Q: What does r2SCAN+rVV10 give for a neutral N atom on Si's site in clean Sb-terminated Si(001)-(2×1) (2.36 nm² slab cell) (remark: includes a rearrangement of the surface)?
A: The mean length of the N atom's bonds to the host (in the second atomic layer) is 1.91 Å, the mean length of the N atom's bonds to the host (in the third atomic layer (between the dimer rows)) is 1.83 Å, the mean length of the N atom's bonds to the host (in the third atomic layer (under a dimer row)) is 1.82 Å, the mean length of the N atom's bonds to the host (in the fourth atomic layer (between the dimer rows)) is 1.84 Å, the mean length of the N atom's bonds to the host (in the fourth atomic layer (under a dimer row)) is 1.83 Å and the mean length of the N atom's bonds to the host (in the sixth atomic layer) is 1.84 Å.